Calculated properties

compound, case, method, remark, result
"thermally driven atomic layer deposition of TiAl on (110)-oriented, aluminum-terminated gamma TiAl via successive TiCl₄, Al(CH₃)₂Cl and H₂ exposures", "doses: 10 Pa for 2 s then 100 Pa for 10 s then 100 Pa for 10 s, with 5 s purges", a mean-field microkinetic model on RPBE//rev-vdW-DF2 (worse than guessing on published processes), "this model missed its lab check; saturation is unsure, as dense layers rebuild the surface; no growth of TiAl; that may be false, as this functional puts deposition too far uphill", net Al deposition per ALD cycle at 100 °C -0.085 atoms/nm²; net Ti deposition per ALD cycle at 100 °C -0.086 atoms/nm²
Si-Sn bond oxidation in an aqueous medium with H₂O₂ as the oxidizing agent (SiGeSn represented by a SiH₃-SnH₃ cluster), "reactants plus 3 explicit H2O, etchant conc. 1 M, multistep oxidative route", ωB97M-V/SMD//B3LYP-D4, this method missed its lab check; the change with temperature is unreliable, ΔG‡ at 80 °C (maximum rise in G from the reactants or any prior minimum) 129.6 kJ/mol; log10 of the per-bond transition state theory rate in s⁻¹ at 80 °C in 1 M etchant -6.3
bare bixbyite In2O3(111), "ligand transfer O* + TiF4 → O-TiF3* + F*, which hands F to a top In atom (originally bonded to 5 O), 1.78 nm² cell", ωB97M-V//r2SCAN+rVV10, not checked against measurements, "adsorption energy E_ads prior to reaction, with negative values for exothermic adsorption -1.94 eV"
[ReO₂F₃(HF)](aq), "geometry: distorted octahedral, multiplicity: 1", ωB97M-V/SMD//B3LYP-D4 with no outer waters, -, partial charge on Re from IAO population analysis 2.40 e; mean IAO ligand charge ⟨q(F)⟩ -0.51 e; intrinsic atomic orbital (IAO) charge of the HF ligand 0.06 e; mean IAO partial charge per oxo oxygen -0.46 e; charge of the most positive hydrogen atom in the intrinsic atomic orbital basis 0.525 e
"cation-anion co-doped m-ZrO₂ (P21/c), Ta on 3.12% of cation sites, N on 1.56% of anion sites", "fully relaxed Zr₃₁TaO₆₃N supercell, one special quasi-random structure", r2SCAN+rVV10, not checked against measurements, "smallest pseudocubic lattice constant 5.125 Å; pseudocubic lattice parameter bpc, with apc ≤ bpc ≤ cpc 5.222 Å; largest of the three pseudocubic cell lengths 5.294 Å"
third transition state in the aqueous cleavage of the Si-O bond of Si(OH)3-OSiH3 (a cluster model of SiO2) by two HF, "3 further explicit waters, etchant at 1 mol/L, its parts already together, associative path; at this point: Si-O breaks", B3LYP-D4/C-PCM, -, Si(central)–O(leaving) bond length 2.247 Å; magnitude of the unstable-mode frequency 146 cm⁻¹
CH₂C* dissociation to CHC* + H* at the (110) surface of tungsten, -, r2SCAN+rVV10//rev-vdW-DF2, not checked against measurements, "energy change of the surface reaction, each species adsorbed on its own -1.32 eV"
"Hf₀.₇₅Zr₀.₂₅O₂ in the monoclinic P21/c structure with 6.25% O-site vacancies, uncompensated", "fully relaxed Hf₂₄Zr₈O₆₀ supercell, one special quasi-random structure", r2SCAN+rVV10, not checked against measurements, "mean static dielectric constant at fixed strain 18.6; average ion-clamped dielectric constant ε∞ 5.52; lowest principal low-frequency permittivity at constant strain, electronic plus ionic 15.4; intermediate principal value of the clamped static dielectric tensor 19.1; ε_max^S (static, largest principal value) 21.2"